First-principles data

At the DFT (r2SCAN) level, an O atom (bonded to 2 Ga and 1 Zn; to 2 Ga and 2 Zn without the defect; 3.48 Å from the defect) at an O vacancy holding one H (charge -1; as H on metal; the missing O was bonded to 2 Ga and 1 Zn; nearest metals Ga at 1.8 Å, Ga at 1.8 Å, Zn at 2.4 Å, Zn at 3.0 Å and Zn at 3.3 Å) in amorphous Ga-Zn oxide (Ga:Zn = 1:1) (remark: such values missed their lab check; a learned potential made the glass; metals trap two of the electrons) shows an oxygen-17 quadrupolar coupling C_Q of 5.17 MHz and a quadrupole asymmetry parameter η of 0.45.